## Cu$_{2}$O(100) with a bridging OH density of 5.6 nm⁻², as a model of the native oxide on Cu, reaction HfCpCl3 → Hf(C5H5)Cl2* + Cl* (with one of the surface's OH pulled off it and onto the Hf, so that the unit has no bond to the surface; HfCpCl3 = trichloro(cyclopentadienyl)hafnium), at a gas pressure of 10 Pa, in a 1.43 nm² simulation cell
transition-state theory on r²SCAN+rVV10 results
remark: this method missed its lab check on sticking probabilities; an approximate top, which may be no true saddle; includes a rearrangement of the surface; with estimated vibrations
log10(ν / s⁻¹) of the reaction out of the adsorbed state at 250 °C: 12.5
decadic logarithm of the rate coefficient in s⁻¹ for reaction out of the adsorbed state at 250 °C: 11.3

## amorphous InGaZnO4 (cooled at 3 K/ps), O atom (of a hydroxyl; neighbours Ga at 1.88 Å (which has 4 O), In at 2.18 Å (6 O); H at 0.997 Å; 1.0 Å from the defect) at interstitial H (charge +1; as a hydroxyl; nearest metals Ga at 2.3 Å, In at 2.5 Å, In at 2.8 Å, In at 3.1 Å and Zn at 3.2 Å)
HSE06 on r²SCAN geometries results
remark: such values missed their lab check; a learned potential made the glass; the sign means little, as η is near 1
C_Q (e²qQ/h) of ¹⁷O: -4.89 MHz
EFG asymmetry parameter η: 0.98

## gaseous SiH3(OAc)⁻, doublet, anion of: (acetato)silane
ωB97X-D3(BJ) results
remark: the ion is at best metastable
Hirshfeld charge on Si: 0.21 e
lowest partial atomic charge (Hirshfeld) on a lone hydrogen attached to the central silicon: -0.17 e
highest Hirshfeld atomic charge of a terminal hydrogen bound to the central silicon: -0.13 e
Hirshfeld charge on the acetato ligand: -0.77 e
Hirshfeld spin density on Si: 0.04
Hirshfeld spin population ρ$_{spin}$ of each single-atom H substituent on the central Si: 0

## N on O's site in amorphous In-Ga-Zn oxide (In:Ga:Zn = 4:1:1), at an O site originally bonded to In at 2.08 Å, In at 2.12 Å, In at 2.13 Å
HISS results
remark: a learned potential made the glass; not checked against measurements, and a related check on crystals missed; a single hole may be bound too weakly; one site in one model
donor ionization energy (+/0): 1.30 eV
(0/−) defect level below the bottom of the conduction band: -0.39 eV
(+/0) defect level above the top of the valence band: 1.70 eV
acceptor ionization energy (0/−): 3.39 eV

## Hf$_{0.5}$Zr$_{0.5}$O$_{2}$:Ba (Pca2₁, 3.12% cation-site substitution, 1.56% of O sites vacant for charge balance), (111) film, biaxial strain ε = -2%, one quasi-random cation arrangement in a Zr$_{16}$Hf$_{15}$BaO$_{63}$ cell
r²SCAN+rVV10 results
effective coordination number (ECN) of Ba: 6.9
average bond length of Ba: 2.579 Å
effective coordination number (ECN) of Hf: 6.7
average bond length of Hf: 2.115 Å
effective coordination number (ECN) of Zr: 6.7
average bond length of Zr: 2.131 Å

## amorphous SiO$_{2}$ with 4.1 OH/nm², band of the Si-O stretch of OH bonded to Si (mixed with the motion of the slab's own bonds; one mode per cell) at the reacting site after the step O-H* + SiMe3Cl → O-SiMe2Cl* + CH4, in-plane cell area of 1.5 nm²
r²SCAN+rVV10 results
remark: one small patch, and a learned potential made the glass; the product may have lower forms
average bond length for the stretching mode: 1.630 Å
longitudinal interatomic force constant (Cartesian IFC) of the bond: 25.8 eV/Å²

## cluster of 2 Pt atoms on graphene, without surface reaction
r²SCAN+rVV10 results
remark: this method missed its lab check
energy of the heaped or upright form less the flat-lying form: -0.29 eV

## the Σ21 (4-21)[11-2] symmetric tilt grain boundary in diamond-cubic Si
r2SCAN results
remark: not checked against measurements
σ$_{GB}$ (grain boundary energy): 0.769 J/m²
interfacial excess volume per unit area: 0.18 Å